crystal	symmetry	case	method	remark	substitution energy [eV]
delafossite AgGaO₂	R3̄m	hafnium substitutional on gallium (HfGa), 1 in 7	HSE06	-	-3.2
black P	-	substitutional bismuth (BiP), 1 in 24	HSE06+D3(BJ)	doubtful: it includes the strain energy of another functional's geometry	0.7
ordered Ga₀.₆Al₀.₄P₀.₆Sb₀.₄	R3m	sulfur substitutional on antimony (SSb) (next to 4 Ga), 1 in 8	LDA	doubtful: it includes the strain energy of another functional's geometry	-0.7
Ca₅Ge₃H	Fmmm	silicon substitutional on germanium (SiGe) (9-fold site), 1 in 12	PET-MAD-S 1.6 (machine-learned potential)	-	0.4
InK₃P₂	C2/c	sulfur substitutional on phosphorus (SP), 1 in 8	r2SCAN+D4	-	-0.7
AgBi2S3F	P21/m	As substituting for S (6-fold site), 1 in 12	MACE-MPA-0+D3(BJ) (machine-learned potential)	-	1.2
IrRhCoAl3	P4mm	Ag substituting for Ir, 1 in 4	PBEsol	-	2.2
Ta3WCu4Al4	Cm	Nb substituting for Ta (next to 7 Al, 5 Cu, 1 Ta and 3 W), 1 in 9	HSE06	-	-0.1
1T-S₂Ti	P3̄m1	ruthenium substitutional on titanium (RuTi), 1 in 9	PBEsol	doubtful: it includes the strain energy of another functional's geometry	3.3
Ag₂Cu₃	P4₂/m	manganese substitutional on copper (MnCu) (next to 6 Ag and 6 Cu), 1 in 18	SevenNet-0 (machine-learned potential)	-	0.3
Si₂Ta	P3₂12	cobalt substitutional on tantalum (CoTa), 1 in 9	r2SCAN+rVV10	-	2.4
GeTa	P2₁3	tin substitutional on germanium (SnGe), 1 in 16	MACE-MPA-0 (machine-learned potential)	-	1.0
RuTe₂Zr₆	P31m	chlorine substitutional on tellurium (ClTe), 1 in 6	PBEsol	-	1.3
Ga₃La₂PdPt₄	C222	germanium substitutional on gallium (GeGa) (8-fold site), 1 in 9	HSE06	doubtful: it includes the strain energy of another functional's geometry	-0.1
1T-Te₂Ti	P3̄m1	zirconium substitutional on titanium (ZrTi), 1 in 9	rVV10	-	-0.5
CoGaMo	F4̄3m	vanadium substitutional on molybdenum, 1 in 8	r²SCAN	doubtful	-0.2